otherwise H-covered Si(001) with a (2×1) reconstruction, reaction SnH4(g) → SnH3* + H* (dissociative adsorption) at the two atoms of one dimer (bare Si and bare Si), surface cell area 2.36 nm² | r²SCAN+rVV10 | ZPE(TS) − ZPE(adsorbed state) 0.00 eV | ZPE correction to the transition state energy, referenced to the separated reactants 0.04 eV | change in the pre-reaction adsorption energy on including ZPE 0.04 eV | ZPE contribution to the overall reaction energy, from the separated reactants to the product 0.07 eV